Simulation summary

Formula  Symmetry  Case  Method  Remark  Result
Ta$_{2}$Pd  P4/nmm, no. 129  -  PET-OMat-S (machine-learned potential)  -  elastic constant C$_{44}$ 77.22 GPa; Poisson's ratio (Hill) 0.349; longitudinal wave velocity of the polycrystalline aggregate 4.225 km s⁻¹; speed of sound (shear waves, polycrystal) 2.033 km s⁻¹; Debye temperature Θ$_{D}$ from the average sound velocity 263.5 K
Hf$_{2}$Zr$_{2}$MnFe$_{3}$  P4/mmm, no. 123  4 + 4 superlattice  BEEF-vdW  doubtful: the average over energy may be far from the value at the Fermi level itself, and can even change the other way  D(E) averaged from about 0.4 eV below to about 0.4 eV above E$_{F}$ 0.689 states/eV per atom
AgIn$_{3}$SbAsSe$_{2}$  Pm, no. 6  2 + 2 superlattice  PBEsol  -  E$_{form}$ -0.23 eV per atom
ordered Ta$_{0.5}$Nb$_{0.5}$Al$_{3}$  P4/nmm, no. 129  2 + 2 superlattice  HSE06  -  E$_{form}$ -0.46 eV per atom
Cu$_{3}$In  P6$_{3}$/mmc, no. 194  -  r2SCAN  -  crystal density 9.122 g/cm³; average nearest-neighbor distance 2.600 Å; unit-cell parameter a 5.483 Å; unit cell dimension c 4.272 Å; mean In–neighbor distance (12 nearest neighbors) 2.733 Å
AuCuCoSn  Pmmm, no. 47  -  vdW-DF-cx  -  D(E) averaged from about 0.4 eV below to about 0.4 eV above E$_{F}$ 0.631 states/eV per atom
NbMoB$_{4}$  P6/mmm, no. 191  1 + 1 superlattice  mTASK  -  theoretical VBM–CBM gap 0.00 eV
CuAl2-type Ta$_{2}$Ni  -  -  r2SCAN  -  D(E) averaged from about 0.4 eV below to about 0.4 eV above E$_{F}$ 0.849 states/eV per atom